When zinc blende MgO is calculated with r2SCAN, the computed E_gap is 4.35 eV. Experimentally, MgO (Fm-3m) has a band gap of 8.0 eV (probably optical gap).
We ran PBE on monoclinic Ag5CuSn2 (space group No. 6) (uniaxially strained by -1% along [100]) and found that its computed E_gap is 0.00 eV.